Computed values

crystal & symmetry & functional & remark & elastic constant C11 [GPa] & elastic constant C12 [GPa] & elastic constant C13 [GPa] & elastic constant C33 [GPa] & elastic constant C44 [GPa] & elastic constant C66 [GPa] \\
\hline
B$_4$C & Cm & r2SCAN+D3 & in the model cell's axes, which needn't be the real crystal's & 526 & 98.4 & 92.5 & 583 & 217 & 199 \\
inverse spinel In$_2$MgS$_4$ & Imma & r2SCAN0 & in the model cell's axes, which needn't be the real crystal's & 138 & 40.5 & 69.1 & 104 & 45.0 & 17.7 \\